the CdSb4 (001) surface (space group P21/c) (13.6-Å-thick slab) was studied in DFT-PBE, where its ionization potential equals 4.66 eV. As2Au2Co2Y (space group Pm) was studied in DFT-PBE (remark: doubtful), where its largest spin moment on one atom equals 0.278 μB. A 2D form of ordered InTe0.5Se0.5 (space group R3m) (2-layer-thick film) was studied in PBE+D4, where its cleavage energy equals 0.32 J/m2. Se_S (site 1 of 2) in S2Ta (space group R-3m) (substitution level 1/16) was studied in DFT (LDA), where its density of states within about 0.4 eV of the Fermi level equals 0.447 states/eV per atom. Within DFT-PBE, Y substituting for Sr in SrAl2Si2 (space group P-3m1) (1 in 6) is found to have a density of states within about 0.4 eV of the Fermi level of 0.161 states/eV per atom. Mg4SnSiO8 (space group F-43m) was studied in DFT-PBEsol, where its shear modulus (Hill average) equals 81.34 GPa, its Young's modulus (Hill average) equals 208.7 GPa, its highest zone-centre vibration of the computed cell equals 777.9 cm⁻¹, its energy of mixing from Mg2SnO4 and Mg2SiO4 in the Fd-3m structure equals 30.84 meV/atom, its Poisson's ratio (Hill average) equals 0.283 and its longitudinal speed of sound in a polycrystal equals 7.963 km/s. the AgRu (11-20) surface (space group P-6m2) (8.1-Å-thick slab) was studied in RPBE, where its density of states within about 0.2 eV of the Fermi level equals 1.007 states/eV per atom. Ga2Al2NAs2P (space group Pm) was studied in DFT-PBE, where its volume equals 19.6 Å³/atom.